{"compound": "α-cristobalite SiO2(101) with 4.9 single silanols per nm²", "system": "O atom (in CH3Cl3MoO; bonded to C and Mo) of the adsorbed product of the step O-MoCl4* + MeOH → O-MoCl3(OMe)* + HCl (earlier: MoCl5 binds at O-H and loses Cl as HCl), coverage 0.61 per nm²", "method": "r2SCAN ΔSCF on r2SCAN+rVV10 geometries", "remark": "its lab check passed, but had no case like this; the product may have lower forms", "core-level O 1s binding energy (from the vacuum level of the adsorbate-free surface, calibrated to one measured line) [eV]": 538.13, "core-level O 1s binding-energy shift (relative to the substrate's own line) [eV]": 0.16, "initial-state part of the O 1s shift (relative to the substrate's own line) [eV]": 1.57, "final-state (screening) part of the O 1s shift (relative to the substrate's own line) [eV]": -1.41}
{"compound": "hydroxylated m-HfO₂(-111) slab with 2.3 singly coordinated and 2.3 bridge-bonded OH groups per nm² of surface", "system": "surface O atom (bonded to 3 Hf; 3.2 Å below the surface's top heavy atom; one of 3 alike)", "method": "HSE06 ΔSCF on r2SCAN+rVV10 geometries", "remark": "its lab check passed, but had no case like this", "core-level O 1s binding energy (from the vacuum level, calibrated to one measured line) [eV]": 535.18, "core-level O 1s binding-energy shift (relative to the substrate's own line) [eV]": -0.01}